Computed values

Calculations on Al1 S3 Y1 (R-3c) (under 2.5 GPa pressure) with SCAN (remark: doubtful: it includes the strain energy of another functional's geometry) yield an enthalpy with the Pm-3m phase taken as zero of -357.2 meV atom⁻¹.

Calculations on Pb2In (I4/mmm) (on the lattice of Hg2In) with PBEsol yield a calculated E_gap of 0.00 eV.

With r2SCAN, we obtain for a two-dimensional crystal of gallium(II) telluride (uniaxial strain ε_yy = +4%, y in-plane and ⊥ shortest lattice vector) (remark: doubtful: it includes the strain energy of another functional's geometry) an energy difference ΔE with respect to the unstrained lattice of 3.864 meV atom⁻¹.

With PBEsol+U, we obtain for double perovskite Sr₂VMoO₆ (remark: not the ground state; doubtful) a DOS within ~0.2 eV of E_F of 0.358 states/eV per atom.

With revTPSS, we obtain for TaRuIrCo (Pmmm) (-1.5% biaxial strain in the (100) plane, other dimensions held) a DOS within ~0.2 eV of E_F of 0.762 states/eV per atom and a mean Fermi speed of 4.213 10⁵ m/s.

With LDA, we obtain for ordered CdS₀.₅Se₀.₅ (Cm) an effective mass of electrons of 0.07 m_0.

Calculations on ordered W₀.₅Mo₀.₅S₂ (P-6m2) (under uniaxial strain of -2.4% in the [11-20] direction) with PBE+D3(BJ) yield a lowest optical phonon frequency at Γ (imaginary shown as negative) of 33.32 1/cm, an orientationally averaged electronic relative permittivity ε_r,∞ of 12.12 and a direction-averaged n(0) of 3.482.

With PBEsol, we obtain for TaWAl2N4 (P3m1) a DOS within ~0.4 eV of E_F of 0.530 states/eV per atom.

Calculations on Ca6HfO8 (Fm-3m) with PBEsol yield a direction-averaged hole mass m_h (harmonic mean) of 1.264 m_0.

Calculations on PtPb4C4Sn (P3m1) with r2SCAN yield a theoretical density of 10.07 g/cm^3, a mean nearest-neighbour (NN) spacing of 2.314 Å, a length of lattice vector a of 3.695 Å, a lattice parameter c of 16.60 Å and an average Pb-site bond length (first coordination sphere) of 2.385 Å.

Calculations on Co1 Ni1 O2 (R-3m) (under uniaxial strain of -0.75% in the [0001] direction) with rigid-ion Morse (force field) yield a V/N of 9.3 Å^3/atom.

With PBE, we obtain for P4 Sr3 (Fdd2) a calculated direct band gap of 1.024 eV.

Calculations on O8 Si1 Ti1 Zr2 (I-4m2) (biaxially strained by +2% in the (001) plane) with B3LYP yield a calculated direct band gap of 5.461 eV.

Calculations on In1 K1 Pd1 (F-43m) (under 1.5 GPa pressure) with PBE yield a length of lattice vector a of 6.925 Å, a theoretical density of 5.208 g/cm^3 and a mean nearest-neighbour (NN) spacing of 2.998 Å.

Calculations on alpha-PbO2-type germanium oxide (Pbcn) with PBEsol yield an effective mass of electrons of 0.18 m_0.

With PBE, we obtain for Ge6 Pb1 Si4 Sn1 (Pm) (biaxially strained by -1.5% in the (010) plane) a V/N of 24.3 Å^3/atom.